Simulation summary

HSE06 on r²SCAN geometries predicts that an O atom (neighbours Ga at 1.82 Å (which has 3 O), Ga at 1.86 Å (4 O), Zn at 1.90 Å (4 O); 3.04 Å from the defect) at an O vacancy (charge +1; the missing O was bonded to 2 Ga and 1 Zn; nearest metals Ga at 1.9 Å, Ga at 1.9 Å, Zn at 2.8 Å, Ga at 3.2 Å and Ga at 3.3 Å) in a-In–Ga–Zn–O with cation ratio In:Ga:Zn = 1:3:2 (remark: a learned potential made the glass; this form is never the stable one in HSE06) has a net s spin on the atom (in its PAW sphere) of 0.004 electrons and a net p spin on the atom (in its PAW sphere) of 0.056 electrons.
rev-vdW-DF2 gives the reaction CHCHC(CHC)CHC* → CCHC(CHC)CHC* + H* on Ni(111) (remark: not checked against measurements) a reaction energy (each species adsorbed separately) of -0.01 eV.
r²SCAN+rVV10 gives GdScO3 with the perovskite structure ((001) epilayer, 0% equibiaxial strain, Pnma) (remark: not checked against measurements; functionals give different space groups) an effective coordination number of Sc of 6, a largest displacement of Sc from its ideal site of 0.00 Å and a largest displacement of O from its ideal site of 0.73 Å.
HSE06 hybrid DFT gives wurtzite ZnO with Na on 4.17% of the cation sites and B on 4.17% of the cation sites (stress-free, one quasi-random Zn44Na2B2O48 cell) (remark: the same calculation in r2SCAN+rVV10 missed its lab check) an optical permittivity perpendicular to c of 3.65 and an optical permittivity along c of 3.70.
r²SCAN ΔSCF on HSE06 geometries gives a Si atom (bonded to 1 O at 1.64 Å and 3 Si at 2.33 to 2.35 Å; 2.9 Å from the defect's centre; 2.4 Å into the Si from the interface) at a regular Si-Si bond with added F (charge -1; 0.4 Å into the Si from the interface) in a stack of SiO2/Si(001) stack (structure 3) (remark: atoms' shifts narrowly missed their lab check; one small model of the interface; the passivant doesn't stay bonded at the defect; the named bond stays whole, and another breaks; the frozen core made Si's shifts 12% too large in test molecules) a core-level Si 2p binding-energy shift (relative to the same atom without the defect) of -0.31 eV.
r²SCAN with half a core hole predicts that an O atom (neighbours Ga at 1.82 Å (which has 4 O), In at 2.08 Å (5 O), In at 2.23 Å (6 O); 3.39 Å from the defect) at an O vacancy (charge 0; the missing O was bonded to 3 In and 1 Zn; nearest metals Zn at 1.7 Å, In at 1.8 Å, In at 2.2 Å, In at 2.6 Å and Zn at 3.5 Å) in amorphous In-Ga-Zn oxide (In:Ga:Zn = 2:1:1) (1 eV broadening, energy scale calibrated to ZnO's measured peak) (remark: such values missed their lab check; a learned potential made the glass) has an onset of the O K-edge absorption (where the cross-section reaches 0.25 Mb) of 531.25 eV, a centroid of the O K-edge absorption (over 528 to 548 eV) of 538.63 eV, a peak energy of the O K-edge absorption (1st of 2 peaks) of 534.3 eV and a peak energy of the O K-edge absorption (2nd of 2 peaks) of 538.0 eV.
ωB97M-V//ωB97X-D3(BJ) predicts that gaseous TiH3 (name: titanium trihydride) (remark: not checked against measurements) has a vertical ionization energy of 8.82 eV, an adiabatic ionization energy (the cation is rearranged) of 7.07 eV, a vertical electron affinity of 0.87 eV, an adiabatic electron affinity of 1.21 eV and an anion vertical detachment energy of 1.50 eV.
harmonic transition-state theory on r²SCAN+rVV10//rev-vdW-DF2 predicts that the reaction Ti(CH3CH(CH3)OH)(CH3CH(CH3)O)2(NH2)* → Ti(CH3CH(CH3)O)2(NH2)* + CH3CH(CH3)OH* on N/Ti-terminated TiN(100) (remark: the same calculation in rev-vdW-DF2 missed its lab check on barriers) has a log10 of the forward rate constant in s⁻¹ (200 °C) of 7.0, a log10 of the forward rate constant in s⁻¹ (300 °C) of 8.2, a log10 of the forward rate constant in s⁻¹ (400 °C) of 9.0 and a log10 of the backward rate constant in s⁻¹ (300 °C, per site at unit coverages) of 10.2.
PBEsol + Landauer transport predicts that the FeB-type TiSi 42° (0 0 -1)/(0 2 -3) asymmetric GB (remark: the same calculation in r2SCAN missed its lab check on pure metals' clean boundaries; sensitive to the cell, as the crystal has few channels; may not be converged) has a specific resistance of 7.84 fΩ m², a mean electron reflection probability (incident from the (0 0 -1) grain) of 64.9 %, a mean electron reflection probability (incident from the (0 2 -3) grain) of 66.5 % and a Landauer conductance per area of 0.08381 ×10¹⁵ S/m².
HSE06 (partly with r²SCAN force constants) + T-matrix and Boltzmann transport predicts that Ru_In in indium phosphide (charge +1, defect conc. 1E20 cm-3, w/o free-carrier scattering) (remark: the same calculation in r2SCAN missed its lab check on dopants that give free carriers; the defect's scattering is probably a little low; from a small supercell, whose images affect the defect strongly) has a lattice thermal conductivity at 300 K (with only the defect's force-constant change) of 40.4 W/(m K).
transition-state theory on ωB97M(2)//PBE0-D3(BJ) predicts that the gas-phase reaction SnBr4 + H2S → SnBr3(SH) + HBr (remark: not checked against measurements; the barrier from the reactants' complex may be much higher) has a log10 of the rate per molecule in s⁻¹ under 100 Pa of the co-reactant (200 °C) of -7.5, a log10 of the rate per molecule in s⁻¹ under 100 Pa of the co-reactant (300 °C) of -5.6 and a log10 of the rate per molecule in s⁻¹ under 100 Pa of the co-reactant (400 °C) of -4.2.
r2SCAN meta-GGA predicts that interstitial O near the interface of amorphous Al2O3 on amorphous InGaZn4O7 (0.6 Å into the amorphous InGaZn4O7 from interface 2, bonded to 1 In + 1 O + 1 Zn at charge 0, bonded to 1 Al + 2 In + 1 Zn at charge -2) (remark: one site in one model; the glass itself may hold the carrier; not converged with the cell's size; the same calculation in HSE06 missed its lab check) has a transition level above valence band of amorphous InGaZn4O7 (0/-2) of 0.66 eV.